Simulation summary

[SCAN] BiPbSbB2O7 (R3, #146), with the lattice vectors of BaBiSbB2O7: electron band mass = 0.62 m_e